First-principles data

Within HSE06, Ca on Zr's site next to Cl on O's site in monoclinic ZrO2 (space group P21/c) (charge 0, spin 1/2, on the O site with 3 Zr at a mean 2.09 Å, about C1 symmetry, nucleus: Zr with 7 O at 2.06 to 2.24 Å, 2.22 Å from the atom with the most spin) (remark: this charge is never the stable one; the isotropic part is numerically unsure by about 3 MHz; the isotropic part lacks core polarization) is found to have an a_iso(⁹¹Zr) of 8.70 MHz.